DFT results

| Crystal | Space group | Case | Functional | Result | lab value |
|---|---|---|---|---|---|
| Fe2Si3 | P-3m1 | - | DFT-r2SCAN | net magnetization 0.00 μ_B/atom | - |
| Sc4Bi3Te | Cmmm | - | DFT-r2SCAN | D_calc 7.25 g/cm3; decomposition energy (negative if stable) 17 meV per atom; cohesive energy 4.11 eV per atom; total density of states (TDOS) at E_F 0.32 per eV per atom | - |
| Sr2Sn (0 0 1) surface | Pnma | - | DFT-r2SCAN | ionization potential 2.59 eV | - |
| LaAu2Al2 | P4/nmm | - | DFT-r2SCAN | cell volume per atom 20.8 Å3/atom | - |
| wurtzite AlAs | P63mc | - | r2SCAN+rVV10 | formation energy per atom -0.60 eV per atom | AlAs (F-43m): formation enthalpy -27.8 kcal/mol (298 K) |
| Ba2CdAs2 (1 3 0) surface | Cmc21 | - | r2SCAN+rVV10 | ionization potential 3.26 eV | - |
| Ca15Cu16MgO32 | I4/mmm | - | r2SCAN+U | formation energy per atom -2.02 eV per atom | - |
| wurtz-stannite Cu2HgSiS4 | - | - | DFT-HSE06 | net magnetization 0.00 μ_B/atom | - |
| Sc4InN3 | P63/mmc | - | r2SCAN+rVV10 | mean specific surface energy of the Wulff polyhedron 1.86 J m-2; percentage of total facet area from the dominant form in the equilibrium morphology 44 %; flatness of the minimum-surface-energy crystal shape 1; equilibrium crystal shape (ECS) elongation 1.17; sphericity of the Wulff shape 0.93; formation energy at a particle size of 5 nm -1.626 eV per atom | - |
| β-BaZn2As2 | I4/mmm | - | DFT-r2SCAN | bulk modulus B 55 GPa | - |
| Bi8Ga16SeS31 | P1 | - | r2SCANh | calculated E_g^SOC 2.49 eV; D_calc 4.59 g/cm3; decomposition energy (negative if stable) 0 meV per atom | - |
| TiNbSbO6 | P21/c | - | the study of doping limits (r2SCAN, against HSE06's band edges) | p-type pinning level E_pin − E_VBM 1.80 eV | - |
| LiSmCu2P2 | P-3m1 | - | the free ion's multiplets | effective magnetic moment of the free f ion at room temperature 1.6 μB | - |
| Y3InN | Cmcm | neutral N vacancy | DFT-r2SCAN | vacancy-induced change in total magnetic moment 0.41 μB | - |
| Li2FeI4 | Pnma | - | r2SCAN+rVV10, with faces that a learned potential relaxed and DFT didn't | E_f (5 nm NP, from slabs relaxed by MLIP, not DFT) -0.846 eV per atom | - |
| Mg3Ir4Sn | Pmmm | - | DFT-r2SCAN | cell volume per atom 15.2 Å3/atom | - |